Relaxed structures from a DFT study of SiH3N(CH3)2 adsorbed on Si-terminated NiSi2(111) precovered with 15.6 Ni per nm²

They can include metastable forms and reference structures, such as a clean host or a free molecule. Learned potentials proposed many of the starting structures, and made any amorphous part.

A slab (C2H9NNi54Si73), relaxed in rev-vdW-DF2 with the first 54 atoms held:
139
Lattice="11.5344 0 0 -5.7672 9.9891 0 0 0 30" pbc="T T F"
Si 0 2.22 6
Si 3.845 2.22 6
Si 7.69 2.22 6
Si -1.922 5.55 6
Si 1.922 5.55 6
Si 5.767 5.55 6
Si -3.845 8.879 6
Si 0 8.879 6
Si 3.845 8.879 6
Ni 1.922 1.11 6.785
Ni 5.767 1.11 6.785
Ni 9.612 1.11 6.785
Ni 0 4.44 6.785
Ni 3.845 4.44 6.785
Ni 7.69 4.44 6.785
Ni -1.922 7.769 6.785
Ni 1.922 7.769 6.785
Ni 5.767 7.769 6.785
Si 0 0 7.57
Si 3.845 0 7.57
Si 7.69 0 7.57
Si -1.922 3.33 7.57
Si 1.922 3.33 7.57
Si 5.767 3.33 7.57
Si -3.845 6.659 7.57
Si 0 6.659 7.57
Si 3.845 6.659 7.57
Si 1.922 1.11 9.139
Si 5.767 1.11 9.139
Si 9.612 1.11 9.139
Si 0 4.44 9.139
Si 3.845 4.44 9.139
Si 7.69 4.44 9.139
Si -1.922 7.769 9.139
Si 1.922 7.769 9.139
Si 5.767 7.769 9.139
Ni 0 0 9.924
Ni 3.845 0 9.924
Ni 7.69 0 9.924
Ni -1.922 3.33 9.924
Ni 1.922 3.33 9.924
Ni 5.767 3.33 9.924
Ni -3.845 6.659 9.924
Ni 0 6.659 9.924
Ni 3.845 6.659 9.924
Si 0 2.22 10.709
Si 3.845 2.22 10.709
Si 7.69 2.22 10.709
Si -1.922 5.55 10.709
Si 1.922 5.55 10.709
Si 5.767 5.55 10.709
Si -3.845 8.879 10.709
Si 0 8.879 10.709
Si 3.845 8.879 10.709
Si -1.909 3.325 12.284
Si 1.934 3.322 12.283
Si 5.783 3.321 12.292
Si -3.83 6.654 12.284
Si 0.013 6.652 12.284
Si 3.857 6.653 12.283
Si -5.757 9.984 12.298
Si -1.91 9.98 12.284
Si 1.934 9.98 12.284
Ni 0.012 2.227 13.049
Ni 3.85 2.207 13.036
Ni 7.715 2.206 13.039
Ni -1.91 5.543 13.04
Ni 1.938 5.541 13.037
Ni 5.782 5.552 13.036
Ni -3.825 8.868 13.044
Ni 0.012 8.873 13.04
Ni 3.845 8.866 13.049
Si 1.922 1.098 13.931
Si 5.782 1.119 13.911
Si 9.64 1.094 13.936
Si 3.871 4.425 13.911
Si 7.69 4.423 13.911
Si 5.777 7.777 13.931
Si 0.012 4.444 13.962
Si -1.905 7.76 13.955
Si 1.925 7.757 13.961
Si 0.015 2.245 15.411
Si 3.821 2.192 15.39
Si 7.75 2.186 15.399
Si -1.956 5.519 15.368
Si 1.978 5.519 15.364
Si 5.78 5.585 15.39
Si -3.813 8.862 15.402
Si 0.01 8.925 15.367
Si 3.831 8.855 15.411
Ni 5.788 1.165 16.149
Ni 7.653 4.396 16.149
Ni 1.901 1.082 16.176
Ni 9.683 1.07 16.183
Ni 3.916 4.399 16.15
Ni 0.016 4.482 16.229
Ni -1.868 7.739 16.218
Ni 1.894 7.736 16.228
Ni 5.781 7.803 16.176
Ni 3.83 2.188 17.613
Ni 7.75 2.186 17.624
Ni 0.019 2.286 17.642
Ni -1.971 5.509 17.563
Ni 2.014 5.498 17.555
Ni 5.789 5.58 17.613
Si -0.004 6.662 17.594
Ni -3.782 8.844 17.625
Ni 3.799 8.832 17.642
Ni 0.012 8.943 17.562
Si 5.792 3.316 18.023
Si -5.755 9.983 18.038
Si -1.873 3.345 18.294
Si 1.937 3.32 18.267
Si -3.81 6.666 18.258
Si 3.861 6.653 18.267
Si 1.935 9.941 18.291
Si -1.91 9.957 18.255
Ni 1.916 1.083 18.724
Ni 5.785 1.121 18.695
Ni 9.649 1.09 18.725
Ni 3.892 4.413 18.709
Ni 7.69 4.421 18.696
Ni 5.788 7.79 18.724
Ni 0.061 4.627 18.811
Ni 1.792 7.625 18.81
Ni -1.799 7.699 18.834
H -0.225 4.755 20.309
Si 0.521 6.362 20.312
H 1.54 7.816 20.307
N -1.045 7.267 20.7
H -2.218 5.505 20.937
H -0.111 9.168 20.925
C -1.992 6.43 21.482
C -0.795 8.51 21.476
H 1.134 6.01 21.641
H -2.928 6.987 21.634
H -1.748 9.039 21.629
H -1.563 6.177 22.469
H -0.357 8.271 22.462

A slab (C2H9NNi54Si73), relaxed in rev-vdW-DF2 with the first 54 atoms held:
139
Lattice="11.5344 0 0 -5.7672 9.9891 0 0 0 30" pbc="T T F"
Si 0 2.22 6
Si 3.845 2.22 6
Si 7.69 2.22 6
Si -1.922 5.55 6
Si 1.922 5.55 6
Si 5.767 5.55 6
Si -3.845 8.879 6
Si 0 8.879 6
Si 3.845 8.879 6
Ni 1.922 1.11 6.785
Ni 5.767 1.11 6.785
Ni 9.612 1.11 6.785
Ni 0 4.44 6.785
Ni 3.845 4.44 6.785
Ni 7.69 4.44 6.785
Ni -1.922 7.769 6.785
Ni 1.922 7.769 6.785
Ni 5.767 7.769 6.785
Si 0 0 7.57
Si 3.845 0 7.57
Si 7.69 0 7.57
Si -1.922 3.33 7.57
Si 1.922 3.33 7.57
Si 5.767 3.33 7.57
Si -3.845 6.659 7.57
Si 0 6.659 7.57
Si 3.845 6.659 7.57
Si 1.922 1.11 9.139
Si 5.767 1.11 9.139
Si 9.612 1.11 9.139
Si 0 4.44 9.139
Si 3.845 4.44 9.139
Si 7.69 4.44 9.139
Si -1.922 7.769 9.139
Si 1.922 7.769 9.139
Si 5.767 7.769 9.139
Ni 0 0 9.924
Ni 3.845 0 9.924
Ni 7.69 0 9.924
Ni -1.922 3.33 9.924
Ni 1.922 3.33 9.924
Ni 5.767 3.33 9.924
Ni -3.845 6.659 9.924
Ni 0 6.659 9.924
Ni 3.845 6.659 9.924
Si 0 2.22 10.709
Si 3.845 2.22 10.709
Si 7.69 2.22 10.709
Si -1.922 5.55 10.709
Si 1.922 5.55 10.709
Si 5.767 5.55 10.709
Si -3.845 8.879 10.709
Si 0 8.879 10.709
Si 3.845 8.879 10.709
Si -1.906 3.321 12.287
Si 1.933 3.322 12.286
Si 5.78 3.322 12.281
Si -3.832 6.653 12.281
Si 0.013 6.651 12.292
Si 3.858 6.652 12.28
Si -5.755 9.984 12.285
Si -1.913 9.984 12.292
Si 1.936 9.982 12.292
Ni 0.014 2.212 13.042
Ni 3.856 2.219 13.044
Ni 7.703 2.217 13.04
Ni -1.913 5.539 13.04
Ni 1.939 5.54 13.04
Ni 5.781 5.542 13.033
Ni -3.838 8.871 13.044
Ni 0.011 8.873 13.044
Ni 3.862 8.87 13.04
Si 1.932 1.105 13.931
Si 5.779 1.109 13.927
Si 9.628 1.105 13.925
Si 0.013 4.428 13.925
Si -1.916 7.76 13.927
Si 1.937 7.761 13.925
Si 3.852 4.431 13.955
Si 7.707 4.43 13.952
Si 5.778 7.767 13.955
Si 5.779 5.543 15.337
Si 0.015 2.211 15.415
Si 3.846 2.212 15.395
Si 7.716 2.209 15.389
Si -1.899 5.533 15.39
Si 1.926 5.533 15.389
Si -3.837 8.883 15.395
Si 0.01 8.873 15.398
Si 3.861 8.884 15.389
Ni 1.936 1.103 16.174
Ni 5.784 1.115 16.165
Ni 9.64 1.104 16.167
Ni 0.019 4.418 16.167
Ni 3.863 4.432 16.224
Ni 7.71 4.428 16.219
Ni -1.919 7.753 16.166
Ni 1.951 7.753 16.164
Ni 5.783 7.758 16.224
Ni 5.795 5.534 17.51
Ni 0.016 2.211 17.65
Ni 3.832 2.231 17.617
Ni 7.731 2.219 17.607
Ni -1.9 5.514 17.608
Ni 1.922 5.513 17.608
Ni -3.86 8.885 17.617
Ni 0.013 8.872 17.616
Ni 3.877 8.899 17.608
Si 3.824 6.672 17.905
Si 5.792 3.305 17.959
Si -3.811 6.651 17.958
Si -1.924 3.331 18.246
Si 0.012 6.651 18.191
Si -1.912 9.983 18.192
Si 1.936 9.983 18.189
Si 1.956 3.337 18.262
Si 5.778 9.957 18.263
Ni 1.937 1.102 18.74
Ni 5.78 1.12 18.697
Ni 9.62 1.104 18.74
Ni 0.01 4.436 18.74
Ni -1.925 7.754 18.697
Ni 1.95 7.754 18.706
Ni 3.962 4.523 18.813
Ni 7.644 4.467 18.839
Ni 5.754 7.627 18.812
Si 5.303 5.819 20.239
H 4.242 4.374 20.306
H 6.02 7.462 20.306
N 6.866 4.917 20.671
H 5.922 3.018 20.917
H -3.502 6.685 20.919
C 6.608 3.682 21.459
C 7.805 5.757 21.458
H 7.558 3.15 21.619
H -2.791 5.203 21.613
H 4.691 6.171 21.571
H 6.166 3.935 22.441
H 7.368 6.008 22.442

A slab (Ni54Si72), relaxed in rev-vdW-DF2 with the first 54 atoms held:
126
Lattice="11.5344 0 0 -5.7672 9.9891 0 0 0 30" pbc="T T F"
Si 0 2.22 6
Si 3.845 2.22 6
Si 7.69 2.22 6
Si -1.922 5.55 6
Si 1.922 5.55 6
Si 5.767 5.55 6
Si -3.845 8.879 6
Si 0 8.879 6
Si 3.845 8.879 6
Ni 1.922 1.11 6.785
Ni 5.767 1.11 6.785
Ni 9.612 1.11 6.785
Ni 0 4.44 6.785
Ni 3.845 4.44 6.785
Ni 7.69 4.44 6.785
Ni -1.922 7.769 6.785
Ni 1.922 7.769 6.785
Ni 5.767 7.769 6.785
Si 0 0 7.57
Si 3.845 0 7.57
Si 7.69 0 7.57
Si -1.922 3.33 7.57
Si 1.922 3.33 7.57
Si 5.767 3.33 7.57
Si -3.845 6.659 7.57
Si 0 6.659 7.57
Si 3.845 6.659 7.57
Si 1.922 1.11 9.139
Si 5.767 1.11 9.139
Si 9.612 1.11 9.139
Si 0 4.44 9.139
Si 3.845 4.44 9.139
Si 7.69 4.44 9.139
Si -1.922 7.769 9.139
Si 1.922 7.769 9.139
Si 5.767 7.769 9.139
Ni 0 0 9.924
Ni 3.845 0 9.924
Ni 7.69 0 9.924
Ni -1.922 3.33 9.924
Ni 1.922 3.33 9.924
Ni 5.767 3.33 9.924
Ni -3.845 6.659 9.924
Ni 0 6.659 9.924
Ni 3.845 6.659 9.924
Si 0 2.22 10.709
Si 3.845 2.22 10.709
Si 7.69 2.22 10.709
Si -1.922 5.55 10.709
Si 1.922 5.55 10.709
Si 5.767 5.55 10.709
Si -3.845 8.879 10.709
Si 0 8.879 10.709
Si 3.845 8.879 10.709
Si -1.91 3.323 12.289
Si 1.935 3.323 12.289
Si 5.779 3.323 12.288
Si -3.833 6.652 12.289
Si 0.012 6.653 12.288
Si 3.857 6.653 12.289
Si -5.755 9.982 12.289
Si -1.91 9.983 12.289
Si 1.935 9.982 12.289
Ni 0.012 2.214 13.038
Ni 3.856 2.213 13.038
Ni 7.702 2.213 13.038
Ni -1.911 5.543 13.038
Ni 1.935 5.543 13.038
Ni 5.779 5.543 13.038
Ni -3.833 8.873 13.038
Ni 0.012 8.873 13.038
Ni 3.856 8.873 13.038
Si 1.933 1.104 13.926
Si 5.778 1.104 13.926
Si 9.623 1.104 13.926
Si 0.011 4.434 13.927
Si 3.856 4.434 13.926
Si 7.7 4.434 13.927
Si -1.911 7.763 13.926
Si 1.933 7.763 13.926
Si 5.778 7.764 13.926
Si 0.013 2.215 15.393
Si 3.856 2.212 15.393
Si 7.704 2.212 15.393
Si -1.911 5.542 15.393
Si 1.937 5.542 15.393
Si 5.78 5.545 15.393
Si -3.83 8.871 15.392
Si 0.013 8.874 15.393
Si 3.856 8.872 15.392
Ni 1.938 1.1 16.166
Ni 5.785 1.103 16.167
Ni 9.631 1.1 16.167
Ni 0.017 4.433 16.167
Ni 3.864 4.429 16.166
Ni 7.705 4.429 16.167
Ni -1.903 7.759 16.166
Ni 1.938 7.759 16.167
Ni 5.785 7.762 16.167
Ni 0.012 2.216 17.614
Ni 3.855 2.213 17.614
Ni 7.703 2.214 17.614
Ni -1.912 5.543 17.615
Ni 1.936 5.543 17.614
Ni 5.78 5.546 17.614
Ni -3.832 8.872 17.614
Ni 0.012 8.875 17.614
Ni 3.856 8.872 17.614
Si -1.91 3.324 18.177
Si 1.935 3.324 18.177
Si 5.779 3.324 18.165
Si -3.832 6.654 18.177
Si 0.012 6.654 18.167
Si 3.857 6.653 18.177
Si -5.755 9.983 18.165
Si -1.91 9.983 18.175
Si 1.935 9.983 18.174
Ni 1.932 1.104 18.737
Ni 5.778 1.107 18.737
Ni 9.625 1.104 18.737
Ni 0.011 4.437 18.739
Ni 3.857 4.434 18.737
Ni 7.699 4.433 18.738
Ni -1.91 7.763 18.738
Ni 1.932 7.763 18.738
Ni 5.778 7.766 18.738
